Calculated properties

formula, space group, case, theory, remark, result, experiment
adjacent substitutional niobium (on the molybdenum site) and phosphorus (on the sulfur site) in free-standing monolayer 2H-MoS2, -, -, dielectric-dependent range-separated hybrid r2SCAN, depends on the cell's size; such values missed their lab check, transition level above valence band (+1/0) 0.15 eV; transition level below conduction band (+1/0) 2.61 eV; transition level relative to the vacuum level (+1/0) -6.51 eV, -
sinoite (Si2N2O), -, "P–H complex (P_Si–H_i), lowest formation energy configuration for each q", r2SCAN, not checked against measurements, transition level above valence band (0/-2) 4.52 eV; pressure coefficient of the transition level's height above the valence band (0/-2) 68 meV/GPa; pressure coefficient of the transition level's depth below the conduction band (0/-2) -2 meV/GPa, -
rutile TiO2, -, Zn incorporated on the Ti sublattice (ZnTi), DD-RSH-CAM, -, transition level above valence band (+2/0) 1.01 eV; transition level below conduction band (+2/0) 3.11 eV; transition level above valence band (0/-2) 1.02 eV; transition level below conduction band (0/-2) 3.10 eV, -
GaN, -, "Mn–Li complex (Mn_Ga–Li_i), lowest formation energy configuration for each q", DD-r2SCAN, the pair may not be bound; not checked against measurements, transition level above valence band (+2/+1) 0.69 eV; pressure coefficient of the transition level's height above the valence band (+2/+1) 5 meV/GPa; pressure coefficient of the transition level's depth below the conduction band (+2/+1) 33 meV/GPa, -
monoclinic HfO2, "P21/c, monoclinic", "Mg–Ti complex (MgHf–TiHf), net spin moment: 1 μB for charge -1, 0 μB for charge -2", r2SCAN, one charge is never the lowest (negative U); this method missed its lab check, transition level above valence band (-1/-2) 0.36 eV; transition level below conduction band (-1/-2) 4.22 eV, -
rhombohedral Bi2Te3, "R-3m, rhombohedral", In incorporated on the Bi sublattice (InBi), DD-RSH-CAM, "spin-orbit coupling matters here, and is left out; a charge may not be stable; this method missed its lab check", transition level above valence band (0/-1) 0.69 eV; transition level below conduction band (0/-1) 0.00 eV, -
rhombohedral YOF, "R-3m, rhombohedral", Ir incorporated on the Y sublattice (IrY), r2SCAN with HSE06 band edges, "spin-orbit coupling matters here, and is left out; less sure for a partly filled d or f shell; the carriers may be the host's own; a charge may not be stable; the host's gap may be too narrow", transition level above valence band (+3/+2) 0.89 eV; transition level below conduction band (+3/+2) 5.75 eV, -
4H-SiC, -, "C–F complex (CSi–FC), hk configuration, Si(h) and C(k) sites, total magnetic moment 1 μ_B for q = 0 and 0 μ_B for q = -1", HISS, this method missed its lab check, transition level above valence band (0/-1) 3.36 eV; transition level below conduction band (0/-1) 0.32 eV, -
cubic Y2O3, "Ia-3, cubic", "Fe incorporated on the Y sublattice (FeY), Y site with 6 O ligands, mean bond length 2.28 Å, net spin moment 4 μB when the charge is +1 and 5 μB when it is 0", r2SCAN, this method missed its lab check, transition level above valence band (+1/0) 0.81 eV; transition level below conduction band (+1/0) 3.86 eV, -
beta-Si3N4, -, "B–C complex (BSi–CSi), spin magnetic moments of 2 and 1 μB in charge states +1 and 0, respectively, metastable in charge state +1", r2SCAN, one charge would lose its carrier to a band; this method missed its lab check, transition level above valence band (+1/0) -0.12 eV; transition level below conduction band (+1/0) 5.11 eV, -
MgZn3Se4, "P-43m, cubic", "Hf incorporated on the Mg sublattice (HfMg), alloy with ordered site occupancies", HSE06, "spin-orbit coupling matters here, and is left out; less sure for a partly filled d or f shell; the host's gap may be too narrow", transition level above valence band (+2/+1) 1.89 eV; transition level below conduction band (+2/+1) 0.75 eV, -
rhombohedral Bi2Se3, -, Ge incorporated on the Bi sublattice (GeBi), DD-RSH-CAM, "spin-orbit coupling matters here, and is left out; this method missed its lab check", transition level above valence band (+1/-1) 0.28 eV; transition level below conduction band (+1/-1) 0.46 eV, -
cubic diamond (C), -, "Be–N complex (BeC–NC), lowest formation energy configuration for each q", HSE06, -, transition level above valence band (+1/0) 0.17 eV; pressure coefficient of the transition level's height above the valence band (+1/0) -2 meV/GPa; pressure coefficient of the transition level's depth below the conduction band (+1/0) 7 meV/GPa, -
α-Ga2O3, "R-3c, rhombohedral", Rh incorporated on the Ga sublattice (RhGa), DD-RSH-CAM, less sure for a partly filled d or f shell; the host's gap may be too wide, transition level above valence band (+2/+1) 1.31 eV; transition level below conduction band (+2/+1) 4.58 eV; transition level above valence band (+1/0) 2.24 eV; transition level below conduction band (+1/0) 3.65 eV; transition level above valence band (0/-1) 5.49 eV; transition level below conduction band (0/-1) 0.41 eV, -
MgZnO2, Pmc21, "Rh on Zn's site, an ordered alloy", r2SCAN with HSE06 band edges, less sure for a partly filled d or f shell; an unsure finite-size correction; the host's gap may be too narrow, transition level above valence band (+2/+1) 1.13 eV; transition level below conduction band (+2/+1) 2.73 eV, -
MgZn7Se8, "F-43m, cubic", "As incorporated on the Se sublattice (AsSe), ordered alloy, 16e, Zn×4 at 2.47 Å on average", r2SCAN with HSE06 band edges, the host's gap may be too narrow; this method missed its lab check, transition level above valence band (+1/0) 0.13 eV; transition level below conduction band (+1/0) 2.37 eV; transition level above valence band (0/-1) 0.75 eV; transition level below conduction band (0/-1) 1.75 eV, -
HfZrO4, Pc, "Ag on Hf's site, net spin 2 μB at charge +1 and 1 μB at charge 0, in a metastable form at charge 0", DD-r2SCAN, the same atoms are lower as another defect; the host itself traps this carrier about as well, transition level above valence band (+1/0) 0.98 eV; transition level below conduction band (+1/0) 5.35 eV, -
B1 PbSe, -, As incorporated on the Pb sublattice (AsPb), HSE06 + a hydrogenic model with r2SCAN's band mass, "spin-orbit coupling matters here, and is left out; this method missed its lab check", transition level above valence band (+1/0) 0.72 eV; transition level below conduction band (+1/0) 0.00 eV, -
CuAu-I ordered InGaAs2, -, "Ag incorporated on the Ga sublattice (AgGa), net spin moment: 0 μB for charge 0, 1 μB for charge -1", HSE06, the spin is unsure, transition level above valence band (0/-1) 0.13 eV; transition level below conduction band (0/-1) 0.50 eV, -
monoclinic ZrO2, P21/c, "Mn on Zr's site, net spin 3 μB at charge 0 and 4 μB at charge -1", HISS, this method missed its lab check, transition level above valence band (0/-1) 2.04 eV; transition level below conduction band (0/-1) 4.09 eV, -
cubic BAs, "F-43m, cubic", "As–Be complex (AsB–BeB), lowest formation energy configuration for each q", DD-r2SCAN, not checked against measurements, transition level above valence band (0/-1) 1.61 eV; pressure coefficient of the transition level's height above the valence band (0/-1) 2 meV/GPa; pressure coefficient of the transition level's depth below the conduction band (0/-1) -9 meV/GPa, -
Ge4SeS3, P-1, "interstitial Ni, an ordered alloy", r2SCAN+rVV10 with HSE06 band edges, a lower state may be missing; less sure for a partly filled d or f shell, transition level above valence band (+1/0) 0.53 eV; transition level below conduction band (+1/0) 1.08 eV, -
Nb on W's site beside P on Se's site in free-standing monolayer 2H-WSe2, -, -, dielectric-dependent range-separated hybrid r2SCAN, depends on the cell's size; such values missed their lab check, transition level above valence band (0/-1) 0.84 eV; transition level below conduction band (0/-1) 1.73 eV; transition level relative to the vacuum level (0/-1) -4.92 eV, -
YAG (Y3Al5O12), Ia-3d, "Ca on Al's site, on the 16a site with 6 O neighbours at a mean 1.92 Å", DD-RSH-CAM, the host's gap may be too wide; this method missed its lab check, transition level above valence band (+1/-1) 2.08 eV; transition level below conduction band (+1/-1) 6.00 eV, -
Mg3CdTe4, "P-43m, cubic", "Gd incorporated on the Cd sublattice (GdCd), alloy with ordered site occupancies", HSE06 + a hydrogenic model with r2SCAN's band mass, "spin-orbit coupling matters here, and is left out; the host's gap may be too narrow; this method missed its lab check; 4f levels left out", transition level above valence band (+1/0) 2.71 eV; transition level below conduction band (+1/0) 0.04 eV, -
GaP, -, "Au incorporated on the Ga sublattice (AuGa), lowest formation energy configuration for each q", HSE06, the spin is unsure; not checked against measurements, transition level above valence band (0/-1) 0.56 eV; pressure coefficient of the transition level's height above the valence band (0/-1) -2 meV/GPa; pressure coefficient of the transition level's depth below the conduction band (0/-1) -18 meV/GPa, -
Pt on S's site in free-standing monolayer 1T-HfS2, -, -, dielectric-dependent range-separated hybrid r2SCAN, the same atoms are lower as another defect; no stable state was found at the charge between them; an unsure charge correction; such values missed their lab check, transition level above valence band (+2/0) 0.50 eV; transition level below conduction band (+2/0) 2.56 eV; transition level relative to the vacuum level (+2/0) -7.00 eV, -
Ge, -, "substitutional Au impurity (AuGe), lowest formation energy configuration for each q", HSE06, the spin is unsure, transition level above valence band (0/-1) 0.25 eV; pressure coefficient of the transition level's height above the valence band (0/-1) -5 meV/GPa; pressure coefficient of the transition level's depth below the conduction band (0/-1) 56 meV/GPa, "Ge (Fd-3m): defect level above the valence band 0.15 eV (for Au, acceptor)"
hexagonal MoTe2, -, Be incorporated on the Mo sublattice (BeMo), DD-RSH-CAM, not converged with the cell's size, transition level above valence band (0/-1) 0.44 eV; transition level below conduction band (0/-1) 0.70 eV, -
ferroelectric LiTaO3, "R3c, rhombohedral", Nb incorporated on the Li sublattice (NbLi), HSE06, less sure for a partly filled d or f shell; the host's gap is unsure, transition level above valence band (+4/+3) 3.79 eV; transition level below conduction band (+4/+3) 1.64 eV, -
zinc-blende CdS, "F-43m, cubic", Fe interstitial defect (Fe_i), r2SCAN with HSE06 band edges, a lower state may be missing; less sure for a partly filled d or f shell; an unsure finite-size correction, transition level above valence band (+3/+2) 0.34 eV; transition level below conduction band (+3/+2) 1.77 eV, -
HfSiO4, I41/amd, "Ti on Hf's site next to a vacancy of O, in its lowest form at each charge", DD-r2SCAN, its two charges lie on unlike sites or axes; not checked against measurements, transition level above valence band (+2/+1) 3.47 eV; pressure coefficient of the transition level's height above the valence band (+2/+1) 19 meV/GPa; pressure coefficient of the transition level's depth below the conduction band (+2/+1) 5 meV/GPa, -